gaseous InF3⁻, doublet, anion of: indium trifluoride; ωB97X-D3(BJ); harmonic vibrational frequency of mode 1 of 6 (ascending order): 131 1/cm; harmonic vibrational frequency of mode 2 of 6 (ascending order): 134 1/cm; harmonic vibrational frequency of mode 3 of 6 (ascending order): 163 1/cm; harmonic vibrational frequency of mode 4 of 6 (ascending order): 482 1/cm; harmonic vibrational frequency of mode 5 of 6 (ascending order): 483 1/cm; harmonic vibrational frequency of mode 6 of 6 (ascending order): 490 1/cm
first intermediate in the aqueous cleavage of the Sn-O bond of Sn(CH3)(OH)2-OSn(OH)2CH3 (a cluster model of a tin-oxo resist) by H2PO4⁻, 3 further explicit waters, etchant at 1 mol/L, a path on which the metal first binds the new group; at this point: with the bond whole and a new group other than water on the metal; B3LYP-D4/C-PCM; Sn–O(leaving group) distance: 2.005 Å
P in place of one N atom 2.1 Å below the TiN(100) surface; rev-vdW-DF2; perpendicular height of phosphorus measured from the outermost atoms of the clean surface: -2.02 Å; P displacement from the ideal lattice site: 0.12 Å; shortest P–Ti distance: 2.22 Å; P Bader charge: -1.28 e; maximum host-atom displacement: 0.37 Å
Cu (Fm-3m), in compression along [111], other stresses relaxed; DFT-r2SCAN (remark: past the first instability in r2SCAN); lowest normal-mode frequency of a small supercell at 14% compression strain (center-of-mass translations omitted, negative for an unstable mode): 0.26 THz
LaSi2 (I41/amd), interstitial Si; RPBE (remark: not checked against measurements); defect formation energy (effective), E_f^eff, for the on-stoichiometry crystal at 300 °C: 2.28 eV
polar orthorhombic ZrO2 (space group 29) with a cation-site Ce fraction of 12.5%, single-domain (001) epitaxial film at +2% in-plane biaxial strain, single Zr28Ce4O64 SQS, 1 ∥ long axis, 3 ∥ polarization defined relative to the fluorite phase; r2SCAN+rVV10 (remark: not checked against measurements); e33: -2.50 C/m2; e31: -2.98 C/m2; e32: -2.17 C/m2; e15: -0.47 C/m2; e24: 0.56 C/m2
clean Ru(0001), bis(diethylamino)silane adsorbed on a full inhibitor layer of (dimethylamino)trimethylsilane (bound by SiMe3(NMe2) → SiC5H14N* + ½ H2; 1.9 per nm²), 1.57 nm² surface unit cell, gas-phase pressure of 10 Pa; transition-state theory on optB88-vdW//r2SCAN+rVV10 (remark: not checked against measurements; it binds more strongly between the inhibitors; with estimated vibrations); base-10 logarithm of the equilibrium fractional coverage of the intact adsorbate at 250 °C, without reactions: -9.0
gaseous CH2NH2, name: aminomethyl radical; B2GP-PLYP-D3(BJ)//ωB97X-D3(BJ) (remark: not checked against measurements); vertical IP: 7.00 eV
WF4(ads) on W(110); detailed balance with unit sticking on optB88-vdW//rev-vdW-DF2 (remark: the same calculation in rev-vdW-DF2 missed its lab check on binding energies); log10(k_des/s⁻¹) at 200 °C: -27.8; log10(k_des/s⁻¹) at 300 °C: -19.9; log10(k_des/s⁻¹) at 400 °C: -14.4
polar orthorhombic (Pca21) Hf0.5Zr0.5O2 with Be on 3.12% of the cation sites and compensating vacancies on 1.56% of the O sites, stress-free, one quasi-random Zr16Hf15BeO63 cell; r2SCAN+rVV10 (remark: not checked against measurements); calculated band gap E_g (counting any defect levels): 4.3 eV
amorphous In-Ga mixed oxide with a molar In-to-Ga ratio of 1:1, O atom (of a hydroxyl; neighbours Ga at 2.04 Å (which has 5 O), In at 2.09 Å (6 O); H at 0.982 Å; 0.98 Å from the defect) at interstitial H (charge +1; as a hydroxyl; nearest metals In at 2.7 Å, Ga at 2.7 Å, In at 2.7 Å, Ga at 2.8 Å and In at 2.9 Å); DFT-r2SCAN (remark: not checked against measurements; a learned potential made the glass; includes a lasting rearrangement of the glass; without the cell's charged background, about 0.2 eV higher per unit of positive charge; with the core hole its sign may differ); initial-state O 1s core-level shift (CLS) from the mean O binding energy in the defect-free film: -0.06 eV; defect-induced initial-state shift in the O 1s binding energy of the same atom: 0.32 eV
gaseous SeO2Br⁻, singlet, anion of: bromodioxoselenium; ωB97X-D3(BJ); zero-point vibrational energy: 0.182 eV
layer of adsorbed NH3 on Mo/Si-terminated tetragonal MoSi2(110), A = 1.25 nm²; harmonic free energies on r2SCAN+rVV10//rev-vdW-DF2 (remark: not checked against measurements; rough, and ignores reactions); equilibrium surface coverage at 200 °C under 10 Pa of NH3: 0.8 per nm²; equilibrium surface coverage at 300 °C under 10 Pa of NH3: 0.0 per nm²; equilibrium surface coverage at 400 °C under 10 Pa of NH3: 0.0 per nm²
CsCl-type NiAl(110) / about 10 Å of melt-quenched Ta3SiN2 / CsCl-type NiAl(110) junction, mean of 3 small-cell samples, bottom→top, close-packed rows parallel; DFT-r2SCAN (remark: this method missed its lab check; a learned potential made the glass); rigid work of separation at the weakest rigid cut: 3.48 J/m²; relaxed work of separation at the weakest rigid cut: 2.71 J/m²
ZnGaInO4 (P2/m), Co-for-Ga substitution, ordered cation arrangement, most stable geometry at each charge q; DD-r2SCAN (remark: not checked against measurements); ΔV_rel (q = -1, E_F = E_V): 2.2 Å3; relaxation volume in charge state -1 with the Fermi level at the conduction band minimum: -1.5 Å3
amorphous In-Ga-Zn-O (In:Ga:Zn = 3:1:2), O atom (bonded to 3 In and 1 Zn; 3.39 Å from the defect) at an O vacancy holding one H (charge -1; as H on metal; the missing O was bonded to 3 In and 1 Zn; nearest metals In at 1.7 Å, In at 2.1 Å, In at 2.5 Å, In at 2.7 Å and Zn at 3.7 Å); HSE06 on r2SCAN geometries (remark: such values missed their lab check; a learned potential made the glass; it may ionize in a larger cell; metals trap two of the electrons, and in HSE06 such forms are almost never as stable as charge +1); ¹⁷O quadrupole coupling C_Q (eQV_zz/h): 2.83 MHz
(001)-oriented SrMoO3/P4mm-BaTiO3/SrMoO3 heterostructure with SrO-terminated electrodes under short-circuit boundary conditions, ferroelectric thickness 17 cation layers, TiO2 terminal planes, cubic perovskite SrMoO3 contacts strained to match the film, ideally abrupt interfaces, one domain; PBEsol on r2SCAN+rVV10 geometries (remark: the same calculation in HSE06 missed its lab check; carriers spilled into the film in r2SCAN+rVV10, so barriers and fields reflect a pinned band edge, not the interface); Schottky barrier for electrons Φ_Bn (P away from the contact): 0.11 eV; conduction-band offset from the electrode Fermi level (P toward the interface): -0.32 eV; E_F − E_V at the interface that the polarisation points away from: 1.70 eV; p-type Schottky barrier with polarisation pointing towards the interface: 2.13 eV
an isolated pair of neutral Ne and Ta atoms, lowest electronic state found, spin-unrestricted; scalar-relativistic r2SCAN; mean-square total spin ⟨S²⟩ at a distance of 2 Å: 3.78; mean-square total spin ⟨S²⟩ at a distance of 2.2 Å: 3.79; mean-square total spin ⟨S²⟩ at a distance of 2.4 Å: 3.79; mean-square total spin ⟨S²⟩ at a distance of 2.6 Å: 3.79; mean-square total spin ⟨S²⟩ at a distance of 2.8 Å: 3.79; mean-square total spin ⟨S²⟩ at a distance of 3 Å: 3.79
the reaction CNH* → NH* + C* on Mo/N-terminated β-Mo2N(001); rev-vdW-DF2 (remark: the saddle has no imaginary mode on a rigid slab); stretched C-N bond length in the TS geometry (bond breaking): 2.33 Å; net adsorbate charge at the transition state from Bader analysis: -1.91 e; ΔZPE‡ (forward): -0.05 eV
gas-phase reaction Ru(CO)4(PEt3) → Ru(CO)3(PEt3) + CO; a collision-limit estimate on ωB97M-V//PBE0-D3(BJ) (remark: not checked against measurements); upper bound on log10(k∞/s⁻¹) at 200 °C: 3.0; upper bound on log10(k∞/s⁻¹) at 300 °C: 5.6; upper bound on log10(k∞/s⁻¹) at 400 °C: 7.5
reaction of the silicon oxynitride model cluster Si(OSiH3)2(OH)-NHSiH3 with H3PO4 in water to break the Si–N bond, associative pathway, 3 additional explicit waters, etchant concentration 1 mol/L; PBE0-D3(BJ)/SMD//B3LYP-D4 (remark: this method missed its lab check); ΔG_RC relative to isolated reactants (T = 25 °C): 20.4 kJ/mol; ΔG‡(TS1) vs. separated reactants (Si–O formation, 25 °C): 40.8 kJ/mol; G_rel of the intermediate (adduct, 25 °C, separated reactants as reference): 10.0 kJ/mol; ΔG‡(TS2) with respect to the separated reactants for Si–N bond scission at 25 °C: 17.2 kJ/mol; G(product complex) − G(separated reactants) at 25 °C: -36.2 kJ/mol
an isolated pair of neutral Xe and Lu atoms, lowest electronic state found, head-on collision, by centre-of-mass energy; scalar-relativistic r2SCAN (remark: not checked against measurements); distance of closest approach at 1 eV: 2.656 Å; distance of closest approach at 3 eV: 2.319 Å; distance of closest approach at 10 eV: 1.951 Å; distance of closest approach at 30 eV: 1.624 Å; distance of closest approach at 100 eV: 1.282 Å; distance of closest approach at 300 eV: 1.000 Å
β-Si3N4(0001) with 6.0 NH2 and 6.0 NH per nm², adsorbed product of the step N-H* + AlEt3 → N-AlEt2* + C2H6, coverage 0.67 per nm²; r2SCAN on r2SCAN+rVV10 geometries (remark: the product may have lower forms); vacuum level (VL) shift due to the adsorbate, referenced to the adsorbate-free surface: 0.44 eV
P21/c monoclinic phase of ZrO2 with In dopants at 6.25% of cation sites and charge-neutralizing O vacancies at 1.56% of sites, epitaxially strained to the (001) plane of the polar phase at 0% biaxial strain, in its own lowest-energy orientation, single Zr30In2O63 SQS; r2SCAN+rVV10; mean In charge state from Bader partitioning, positive for electron loss: 1.99 e; mean Zr charge state from Bader partitioning, positive for electron loss: 2.68 e; mean O charge state from Bader partitioning, positive for electron loss: -1.34 e
Σ61 (11 1 0)[001] symmetric tilt grain boundary in bcc Mo; DFT-r2SCAN (remark: not checked against measurements; may depend on the cell's size); work of separation (W_sep): 5.63 J/m²
free-standing (-111) slab of monoclinic (P21/c) HfO2 with 5 cation layers, double-sided HF adsorption, 1 per side per 44 Å² cell; r2SCAN+rVV10 (remark: not checked against measurements; sensitive to the arrangement of H); absolute electrostatic potential energy difference between the vacuum regions on either side of the slab: 0.72 eV; ΔIP vs. bare film (bulk VBM reference, mean of both surfaces): -0.05 eV
Al(CH3)3Cl* dissociation to Al(CH3)3* + Cl* on the RhAl(110) surface exposing both Al and Rh; rev-vdW-DF2 (remark: this method puts whole depositions too far uphill; a pose with a barely broken bond is lower); reaction energy with each species adsorbed separately: -0.50 eV
bare (001) surface of C54-TiSi2, C atom (bonded to O and 2 C, and to Si of the surface) of intact adsorbed hexafluoroacetylacetone (enol), adsorbed at a surface density of 0.64 × 10¹⁴ per cm²; r2SCAN+rVV10 (remark: the thin slab distorts; the surface is metastable, as it has a lower form); interatomic distance between bonded C and O atoms: 1.47 Å; minimum bond distance r_min(C–C): 1.49 Å; longest C–C bond length: 1.52 Å; C–Si bond length to the surface: 2.05 Å; vertical position with respect to the top non-H surface atom prior to adsorption: 2.1 Å
rutile MgF2 (P4_2/mnm), N-for-F substitution; DFT-HSE06; emission linewidth at 300 K for hole capture by the -1 charge state: 0.84 eV
amorphous SiO2 with 4.1 OH/nm², reaction O-H* + Ru(chd)(CO)3 → O-Ru(CO)3(chd·H)* (Ru(chd)(CO)3 = tricarbonyl(1,3-cyclohexadiene)ruthenium) at a full inhibitor layer of butylphosphonic acid (bound by BuPO3H2 + OH* → PC4H10O3* + H2O; 3.4 per nm²), less one molecule per cell,, 1.45 nm² surface unit cell, gas-phase pressure of 10 Pa; transition-state theory on HSE06-D3(BJ)//r2SCAN+rVV10 (remark: not checked against measurements; one patch of a glass that a learned potential made; the product can fall back, so it assumes a further step that takes 1 s; the slab has a lower form; with estimated vibrations); log10 of the site-normalised net rate (s⁻¹) at 150 °C, parallel reactions not considered: -25.0; log10 of the site-normalised net rate (s⁻¹) at 250 °C, parallel reactions not considered: -22.9; log10 of the site-normalised net rate (s⁻¹) at 350 °C, parallel reactions not considered: -21.7
amorphous In-Ga-Zn-O (In:Ga:Zn = 1:3:2), In atom (with a share of the trapped electrons; neighbours O at 2.13, 2.17 and 2.17 Å; nearest metal Ga at 2.63 Å; 3.52 Å from the defect) at interstitial H (charge -1; as a hydroxyl; nearest metals Zn at 2.6 Å, Ga at 2.6 Å, Ga at 2.7 Å, In at 3.3 Å and In at 3.3 Å); LAK ΔSCF on r2SCAN geometries (remark: not checked against measurements; a learned potential made the glass; metals trap two of the electrons, and in HSE06 such forms are almost never as stable as charge +1; without the cell's charged background, about 0.2 eV higher per unit of positive charge); E_B(In 3d) − ⟨E_B(In 3d, defect-free film)⟩: -0.51 eV
N–O bond cleavage in adsorbed NO, leaving N* and O*, on Mo3Si(110) with Si termination; optB88-vdW//rev-vdW-DF2 (remark: the same calculation in rev-vdW-DF2 missed its lab check; the saddle has no imaginary mode on a rigid slab); transition-state energy relative to the adsorbed reactant: 0.26 eV